DFT results

Crystal	Symmetry	Case	Functional	Result
Cu5AuSn2	Amm2, no. 38	(010) biaxial strain, ε_∥ = +1%, ε_⊥ = 0	DFT (PBEsol)	mean distance to the nearest neighbour 2.643 Å; shortest distance from Cu to its first shell of neighbours 2.575 Å; longest distance from Cu to its first shell of neighbours 3.118 Å
calcite-type NiCO3	-	[11-20], [1-100] shear strain component = +3%	DFT (PBEsol)	mean distance to the nearest neighbour 1.440 Å; shortest distance from Ni to its first shell of neighbours 2.022 Å; longest distance from Ni to its first shell of neighbours 2.070 Å
SiC	Imm2, no. 44	using the GeC cell parameters	rev-vdW-DF2	mean distance to the nearest neighbour 1.790 Å; mean distance from the Si site to its first shell of neighbours 1.911 Å
wurtzite CdSe	-	[11-20], [1-100] shear strain component = +0.75%	DFT-LDA	mean distance to the nearest neighbour 2.596 Å; shortest distance from Cd to its first shell of neighbours 2.596 Å; longest distance from Cd to its first shell of neighbours 2.601 Å
RuFe2Pt	P4/mmm, no. 123	uniaxially strained by +1.6% along [110], zero transverse strain	DFT (PBEsol)	mean distance to the nearest neighbour 2.599 Å; shortest distance from Ru to its first shell of neighbours 2.599 Å; longest distance from Ru to its first shell of neighbours 2.746 Å
L12 AuCu3	-	(001) biaxial strain, ε_∥ = +1.6%, ε_⊥ = 0	r2SCAN meta-GGA	mean distance to the nearest neighbour 2.664 Å; shortest distance from Au to its first shell of neighbours 2.664 Å; longest distance from Au to its first shell of neighbours 2.685 Å
MgCdZn2S4	Pm	on the lattice of MgCdZn2Se4	DFT (PBE)	mean distance to the nearest neighbour 2.510 Å; mean distance from the S site to its 4 nearest neighbours 2.561 Å
HfSSe	P3m1, no. 156	[1-100], [11-20] shear strain component = +4.5%	PBE+D3(BJ)	mean distance to the nearest neighbour 2.567 Å; shortest distance from Se to its first shell of neighbours 2.650 Å; longest distance from Se to its first shell of neighbours 2.692 Å
NdGeSi	Imma, no. 74	(001) biaxial strain, ε_∥ = -4.5%, ε_⊥ = 0	DFT (PBE)	mean distance to the nearest neighbour 2.599 Å; shortest distance from Si to its first shell of neighbours 2.300 Å; longest distance from Si to its first shell of neighbours 2.414 Å
ordered PbSnTe0.5S0.5Se	P4/mmm, no. 123	(100) biaxial strain, ε_∥ = +1.5%, ε_⊥ = 0	r2SCAN meta-GGA	mean distance to the nearest neighbour 2.991 Å; shortest distance from Pb to its first shell of neighbours 2.858 Å; longest distance from Pb to its first shell of neighbours 3.363 Å
Ba3Ti2SnO9	Cmmm, no. 65	[010], [100] shear strain component = +1.12%	r2SCAN meta-GGA	mean distance to the nearest neighbour 2.155 Å; shortest distance from O to its first shell of neighbours 1.959 Å; longest distance from O to its first shell of neighbours 2.093 Å
WTiO4	Cmmm, no. 65	[100], [001] shear strain component = +1.2%	DFT (PBE)	mean distance to the nearest neighbour 1.988 Å; shortest distance from O to its first shell of neighbours 1.968 Å; longest distance from O to its first shell of neighbours 2.030 Å